DFT results

Within r²SCAN, YLi3O3 in Pm-3m, no. 221 is found to have a V/N of 12.4 Å^3/atom.